Calculated properties

Crystal; System; Theory; Remark; Result
a free-standing (111) film of 2 cation layers cut from monoclinic (P21/c) ZrO2; in-plane lattice relaxed, with areas as cut, bare; HSE06 on r2SCAN+rVV10 geometries; "not checked against measurements; the film left that phase as it relaxed, and what it became depends on the search"; "excess energy per surface area (mean of both faces, relative to the crystal) 0.808 J/m²; energy relative to the bulk monoclinic (P21/c) phase 623.2 meV per cation; magnitude of the difference between its faces' vacuum levels 0.00 eV"
a free-standing (011) film of 3 cation layers cut from polar orthorhombic (Pmn21) HfO2; indexed on a 3.4 × 5.1 × 3.8 Å cell, bare, faces named by its polarization as cut; r2SCAN on r2SCAN+rVV10 geometries; "not checked against measurements; the film left that phase as it relaxed, and what it became depends on the search"; "excess energy per surface area (mean of both faces, relative to the crystal) 1.063 J/m²; energy relative to the bulk monoclinic (P21/c) phase 605.3 meV per cation; vacuum level at the polarization's positive face minus that at its negative face 0.00 eV"
unsupported 2-cation-layer Hf0.5Zr0.5O2 (110) slab cleaved from the tetragonal P42/nmc phase; indices based on a 3.6 × 3.6 × 5.2 Å unit cell, alternating Hf/Zr layers, 2 substitution(s) of 2 F for one O per 26 Å² on each side; r2SCAN on r2SCAN+rVV10 geometries; "not checked against measurements; the film left that phase as it relaxed, and what it became depends on the search"; "excess energy per surface area (mean of both faces, relative to the crystal and free HF and H2O at 0 K) -1.645 J/m²; energy relative to the bulk monoclinic (P21/c) phase and free HF and H2O at 0 K -1231.9 meV per cation; magnitude of the difference between its faces' vacuum levels 0.00 eV"